DFT results

crystal & system & theory & remark & result \\
\hline
amorphous SiO2 with 4.1 OH per nm² & etch step (*O)Si(OH)3 + H2O(g) → *OH + Si(OH)4(g) (H2O breaking the last Si-O back bond; once the site has reacted with 2 H2O), at the Si that starts bonded to O at 1.61, O at 1.61, O at 1.63 and O at 1.65 Å, whose 1.63 Å bond breaks, 1.45 nm² cell & transition-state theory on HSE06-D3(BJ)//r2SCAN+rVV10 with a ωB97M-V cluster correction & r2SCAN+rVV10 missed its lab check on barriers; one patch of a glass that a learned potential made; one site of one small amorphous model; the surface is metastable, as it has a lower form & log10 of the reaction rate per free site in s⁻¹ from the gas phase at 1 Torr and 250 °C -7.7; log10 of the reaction rate per free site in s⁻¹ from the gas phase at 1 Torr and 600 °C -3.7; decadic logarithm of the barrier-crossing rate constant in s⁻¹ from the adsorbed state at 25 °C -15.2; decadic logarithm of the barrier-crossing rate constant in s⁻¹ from the adsorbed state at 250 °C -3.7; decadic logarithm of the barrier-crossing rate constant in s⁻¹ from the adsorbed state at 600 °C 2.4 \\
clean (001) surface of anatase TiO2 & etch step CH3Cl(g) → CH3 (on 1 O) + Cl (on 1 Ti) (CH3Cl breaking its C-Cl bond), 1.28 nm² cell & transition-state theory on HSE06-D3(BJ)//r2SCAN+rVV10 & not checked against measurements & log10 of the reaction rate per free site (s⁻¹) from the gas at 1 Torr and 25 °C -3.4; log10 of the reaction rate per free site (s⁻¹) from the gas at 1 Torr and 250 °C -1.2; log10 of the reaction rate per free site (s⁻¹) from the gas at 1 Torr and 600 °C 0.1; common logarithm of the elementary-step rate constant in s⁻¹ at 25 °C, referenced to the adsorbed state -2.4; common logarithm of the elementary-step rate constant in s⁻¹ at 250 °C, referenced to the adsorbed state 3.8; common logarithm of the elementary-step rate constant in s⁻¹ at 600 °C, referenced to the adsorbed state 7.1 \\
Si(001)-2x1:H & reaction SnCl4(g) + H* → SnCl3* + HCl(g) (exchange with a surface group; the two bonds swap partners) at a surface Si atom, 2.36 nm² cell & transition-state theory on ωB97M-V//r2SCAN+rVV10 & not checked against measurements; a higher saddle may lie on the way; other bonds change too & log10 of the reaction rate per free site in s⁻¹ from the gas at 1 Torr and 400 °C -4.6; log10 of the reaction rate per free site in s⁻¹ from the gas at 1 Torr and 600 °C -3.0; log10 of the reaction rate per free site in s⁻¹ from the gas at 1 Torr and 800 °C -2.0; log10 of the reaction rate per free site in s⁻¹ from the gas at 1 Torr and 1000 °C -1.2; log k (base 10, s⁻¹) referenced to the adsorbed state, T = 400 °C 3.4; log k (base 10, s⁻¹) referenced to the adsorbed state, T = 600 °C 5.6 \\
otherwise H-covered diamond(001)-2×1 & reaction H(g) + CH3* → CH2* + H2(g) (abstraction by a radical) at a surface C atom, a neighbouring C bears H, 1.01 nm² cell & transition-state theory on HSE06-D3(BJ)//r2SCAN+rVV10 & r2SCAN+rVV10 missed its lab check on barriers & log10 of the reaction rate per free site in s⁻¹ from the gas at 1 Torr and 700 °C 3.9; log10 of the reaction rate per free site in s⁻¹ from the gas at 1 Torr and 900 °C 4.2; log10 of the reaction rate per free site in s⁻¹ from the gas at 1 Torr and 1100 °C 4.3 \\
chlorine-terminated germanium (111) with one Ge-Cl bond per top-layer atom & etch step (*Ge)3GeCl + H2O(g) → (*Ge)3Ge(OH) + HCl(g) (H2O replacing Cl), 1.25 nm² cell & transition-state theory on HSE06-D3(BJ)//r2SCAN+rVV10 with a CCSD(T) cluster correction & r2SCAN+rVV10 missed its lab check on barriers & log10 of the reaction rate per free site in s⁻¹ from the gas phase at 1 Torr and 25 °C -14.1; log10 of the reaction rate per free site in s⁻¹ from the gas phase at 1 Torr and 250 °C -7.4; log10 of the reaction rate per free site in s⁻¹ from the gas phase at 1 Torr and 600 °C -3.8; decadic logarithm of the barrier-crossing rate constant in s⁻¹ from the adsorbed state at 25 °C -7.5 \\
Si(001)-(2×1) with spectator H adatoms and a single Sn atom buried directly below the reaction site & reaction SiHCl3(g) → SiHCl2* + Cl* (dissociative adsorption) at the two atoms of one dimer (bare Si and bare Si), 2.36 nm² cell & transition-state theory on r2SCAN+rVV10 & this method missed its lab check on barriers & log10 of the reaction rate per free site in s⁻¹ from the gas at 1 Torr and 400 °C 2.0; log10 of the reaction rate per free site in s⁻¹ from the gas at 1 Torr and 600 °C 1.9; log10 of the reaction rate per free site in s⁻¹ from the gas at 1 Torr and 800 °C 1.8; log10 of the reaction rate per free site in s⁻¹ from the gas at 1 Torr and 1000 °C 1.8; log k (base 10, s⁻¹) referenced to the adsorbed state, T = 400 °C 10.4; log k (base 10, s⁻¹) referenced to the adsorbed state, T = 600 °C 10.7 \\
monolayer MoS2 & etch step Cl2(g) → Cl (held as an anion, near the surface but with no covalent bond to it) + Cl (on 1 S) (Cl2 breaking its Cl-Cl bond), 1.40 nm² cell & transition-state theory on RPBE//r2SCAN+rVV10 & not checked against measurements; a lower path may exist & log10 of the reaction rate per free site (s⁻¹) from the gas at 1 Torr and 25 °C -26.4; log10 of the reaction rate per free site (s⁻¹) from the gas at 1 Torr and 250 °C -13.9; log10 of the reaction rate per free site (s⁻¹) from the gas at 1 Torr and 600 °C -7.1 \\
clean Ge(001)-(2×1) & reaction SiH4(g) → SiH3* + H* (dissociative adsorption; SiH3 goes to the P atom and H to the Ge atom) at the two atoms of one dimer (bare Ge and bare P), 2.56 nm² cell & transition-state theory on r2SCAN+rVV10 & this method missed its lab check on barriers & log10 of the reaction rate per free site in s⁻¹ from the gas at 1 Torr and 300 °C 1.3; log10 of the reaction rate per free site in s⁻¹ from the gas at 1 Torr and 400 °C 1.5; log10 of the reaction rate per free site in s⁻¹ from the gas at 1 Torr and 500 °C 1.7; log k (base 10, s⁻¹) referenced to the adsorbed state, T = 300 °C 7.6; log k (base 10, s⁻¹) referenced to the adsorbed state, T = 400 °C 8.2; log k (base 10, s⁻¹) referenced to the adsorbed state, T = 500 °C 8.7 \\